crystal, space group, system, method, volume per atom [A^3/atom]
tetragonal TlCuZrN2, "P-4m2, tetragonal", -, DFT (PBEsol), 17.6
Rb3CrBr6, I4/mmm, at 8 GPa, DFT (PBEsol), 30.0